When FePd2Se2 in Ibam is calculated with PBEsol, the maximum distance from Fe to its first-shell neighbors is 2.800 angstrom.
When orthorhombic NiPtCoFe in Pmmm, no. 47 (uniaxial strain ∥ [010]: +1.5%) is calculated with PBEsol, the maximum distance from Fe to its first-shell neighbors is 2.592 angstrom and the avg. transverse strain εT is -0.544 %.
We ran PBEsol on Fe4Co4PtNi in Amm2 (at 15 GPa) and found that its maximum distance from Fe to its first-shell neighbors is 2.524 angstrom and its (V − V0)/V0 is -6.475 %.
We ran r2SCAN on monoclinic Fe4Mo3NbTi4 in P2/m, no. 10 (external pressure of 16 GPa) and found that its maximum distance from Fe to its first-shell neighbors is 2.968 angstrom and its (V − V0)/V0 is -6.548 %.
We ran PBEsol on monoclinic Ir4Fe in C2/m, no. 12 ((001) biaxial strain, ε = -1%) and found that its maximum distance from Fe to its first-shell neighbors is 2.675 angstrom and its ε⊥ (normal to the (001) plane) is 0.712 %.
When FeMnPtPd2Ni3 in Pm (at 4.5 GPa) is calculated with PBEsol, the maximum distance from Fe to its first-shell neighbors is 2.699 angstrom and the (V − V0)/V0 is -2.015 %.
When monoclinic C5FeO5 in C2/c, no. 15 ((001) biaxial strain, ε = -1%) is calculated with HSE06+D3, the maximum distance from Fe to its first-shell neighbors is 1.797 angstrom and the ε⊥ (normal to the (001) plane) is 1.032 %.
We ran PBEsol on orthorhombic CuCoFe2B4 in Imm2, no. 44 (uniaxial strain ∥ [100]: -0.8%) and found that its maximum distance from Fe to its first-shell neighbors is 2.156 angstrom and its avg. transverse strain εT is 0.267 %.
When orthorhombic Ni5PdFe2 in Pbam, no. 55 ((001) biaxial strain, ε = -0.5%) is calculated with PBEsol, the maximum distance from Fe to its first-shell neighbors is 2.594 angstrom and the ε⊥ (normal to the (001) plane) is 0.613 %.
When orthorhombic Ni8CoFe3 in Cmmm, no. 65 is calculated with PBEsol, the maximum distance from Fe to its first-shell neighbors is 2.477 angstrom.
When orthorhombic Co2Fe2Mn3 in Fmmm, no. 69 (external pressure of 3 GPa) is calculated with r2SCAN, the maximum distance from Fe to its first-shell neighbors is 2.960 angstrom and the (V − V0)/V0 is -2.115 %.
When monoclinic Ni7Fe3 in C2/m, no. 12 ((001) biaxial strain, ε = +4.5%) is calculated with r2SCAN, the maximum distance from Fe to its first-shell neighbors is 2.747 angstrom and the ε⊥ (normal to the (001) plane) is -3.212 %.
When orthorhombic Ni3Pd3Fe2 in Pmmm, no. 47 ((001) biaxial strain, ε = -2%) is calculated with PBEsol, the maximum distance from Fe to its first-shell neighbors is 2.671 angstrom and the ε⊥ (normal to the (001) plane) is 2.377 %.
We ran PBEsol on orthorhombic Ga2CoFe5 in Pbam, no. 55 (uniaxial strain ∥ [100]: -1.5%) and found that its maximum distance from Fe to its first-shell neighbors is 2.590 angstrom and its avg. transverse strain εT is 0.541 %.
When monoclinic FeNbTi3 in C2/m, no. 12 (external pressure of 4 GPa) is calculated with r2SCAN, the maximum distance from Fe to its first-shell neighbors is 2.590 angstrom and the (V − V0)/V0 is -2.531 %.
We ran r2SCAN+rVV10 on triclinic FeGe2F6 in P-1, no. 2 ((001) biaxial strain, ε = -2%) and found that its maximum distance from Fe to its first-shell neighbors is 2.081 angstrom.
We ran PBEsol on monoclinic CoFe2Cu3 in Pm, no. 6 (external pressure of 2 GPa) and found that its maximum distance from Fe to its first-shell neighbors is 2.629 angstrom and its (V − V0)/V0 is -1.064 %.
When orthorhombic CdCoFe14 in Cmmm, no. 65 is calculated with r2SCAN, the maximum distance from Fe to its first-shell neighbors is 3.069 angstrom.
We ran PBEsol on FeCo3Pd in P-1 (+1.5% uniaxial strain along [010]) and found that its maximum distance from Fe to its first-shell neighbors is 2.671 angstrom and its avg. transverse strain εT is -0.468 %.
When Fe3Co in Immm (+1.5% biaxial strain in the (010) plane) is calculated with r2SCAN, the maximum distance from Fe to its first-shell neighbors is 2.537 angstrom and the ε⊥ (normal to the (010) plane) is -0.981 %.
We ran PBEsol on orthorhombic Fe7CoB4 in Amm2, no. 38 (external pressure of 6 GPa) and found that its maximum distance from Fe to its first-shell neighbors is 2.629 angstrom and its (V − V0)/V0 is -2.213 %.
We ran PBEsol on monoclinic Cu5Fe3 in P2/m, no. 10 (external pressure of 8 GPa) (remark: doubtful) and found that its maximum distance from Fe to its first-shell neighbors is 2.554 angstrom and its (V − V0)/V0 is -4.195 %.
We ran HSE06 on triclinic InAlFe3Si3 in P-1, no. 2 ((001) biaxial strain, ε = -2%) and found that its maximum distance from Fe to its first-shell neighbors is 2.861 angstrom and its ε⊥ (normal to the (001) plane) is 1.269 %.
When triclinic C20H16Br4FeS8Se8 in P-1, no. 2 ((010) biaxial strain, ε = -1.6%) is calculated with r2SCAN+D3(BJ), the maximum distance from Fe to its first-shell neighbors is 2.380 angstrom and the ε⊥ (normal to the (010) plane) is 1.769 %.